bare bixbyite Y2O3(111), top Y atom (originally bonded to 5 O) carrying 2 acnac (the surface has 2 H on its O atoms; acnac = 4-iminopent-2-en-2-olate), 1.94 nm² cell | r2SCAN+rVV10 (remark: a state may be metastable) | q_Bader(Y): 2.20 e | sum of the Bader charges of the ligands: -1.69 e | outward shift of the Y atom: 0.05 Å | length of the shortest bond between Y and a surface atom: 2.17 Å | CN of Y to the surface (remaining bonds, excluding ligands): 4
Si2CN4 (Aea2, no. 41), yttrium-for-silicon substitution (YSi) | r2SCAN | QTAIM charge of the Y atom with the defect in the +3 charge state: 2.17 e | QTAIM charge of the Y atom with the defect in the -1 charge state: 2.12 e